Computed values

[GGA-PBEsol] (101)-oriented alpha-cristobalite SiO2 with 4.9 Q3 Si-OH surface sites per nm², band of the skeletal bend at CH bonded to two C and Ir (mixed with the antisymmetric Ir-C stretch of CH bonded to two C and Ir; the lower in wavenumber of 2 such; one mode per cell) at the reacting site after the step O-H* + Ir(EtCp)(cod) → O-Ir(cod)* + EtCpH (cod = 1,5-cyclooctadiene), simulation cell of 1.6 nm² (remark: such values missed their lab check in r2SCAN+rVV10; another conformer than in r2SCAN+rVV10; the product may have lower forms): harmonic frequency = 601 cm⁻¹
[rev-vdW-DF2] bare Si(001) slab with the (2×1) reconstruction, band of the bend of SiH bonded to B, C and two Si (the lower in wavenumber of 2 such; one mode per cell) at the reacting site after the step BH3(g) → BH2* + H* (at the two atoms of one dimer (bare Si and bare C)), simulation cell of 2.4 nm² (remark: the product may have lower forms): harmonic frequency = 609 cm⁻¹
[rev-vdW-DF2] bare Mo(110), band of the W-F stretch of F bonded to Mo and W (2 modes per cell) at the reacting site before the step WF5* → WF4* + F* (earlier: WF6 dissociates at its bond to F), 1.1 nm² cell (remark: such values missed their lab check in r2SCAN+rVV10): intensity-weighted mean harmonic frequency = 486 cm⁻¹
[RPBE at r2SCAN's lattice] wurtzite GaN (P63mc), Al on Ga's site next to a vacancy of Ga, charge -1, C1 symmetry, local vibrational mode: the 3rd highest of 5, in a phonon gap (remark: its lab check passed, but had no case like this): harmonic vibrational frequency = 388 cm⁻¹